1. ordered AlP₀.₈Sb₀.₂ (R3m, no. 160): HSE06 hybrid DFT calculated max. energy gap near E_F 0.552 eV, calculated occupied-unoccupied gap 0.552 eV
2. Na3CuHg2Ge2S8 (C2): TASK electron effective mass 0.28 m₀
3. ZrTa₃C₄ (I4/mmm, no. 139), neutral C-site vacancy (next to 4 Ta and 2 Zr), 32-atom supercell, referenced to the pure elements: HSE06 hybrid DFT (remark: doubtful: it includes the strain energy of another functional's geometry) E_form 0.84 eV
4. (010)-oriented Au₂Ag₆Sb surface (Immm, no. 71), film thickness 8.7 Å: HSE06 hybrid DFT calculated energy band gap 0.00 eV